{"formula": "AlN(10-10) with F on all top-layer Al sites and H on all top-layer N sites, one atom per site", "case": "recoil ejection of Al from the surface, single trajectory, Al bonded to 4 N atoms of the slab and 2.45 Å lower than the highest atom, given 23.61 eV of kinetic energy along the outward normal, 0.93 nm² supercell, T = 0 K", "xc": "r²SCAN molecular dynamics", "pull-back force on Al at 35.61 fs [eV/Å]": 2.69, "pull-back force on Al at 43.07 fs [eV/Å]": 1.76, "pull-back force on Al at 50.5 fs [eV/Å]": 1.82, "pull-back force on Al at 59.88 fs [eV/Å]": 1.76, "pull-back force on Al at 68.67 fs [eV/Å]": 1.25, "pull-back force on Al at 79.17 fs [eV/Å]": 0.58}